| Crystal | System | Method | Remark | Segregation energy for the energetically preferred site, interstitial solute in bulk CuAl2 as reference (negative = stable segregation) [eV] |
|---|---|---|---|---|
| interstitial H at the coincidence interface of Al-terminated θ-CuAl2(001) with Ta-terminated WC-type TaN(0001) | one solute atom per 1.08 nm², matched at 3:15 surface cells, rotated by 15°, TaN strained by 0.1% and -3.7% | PBEsol | not checked against measurements; an idealized interface, with no sites tried inside the TaN | -0.49 |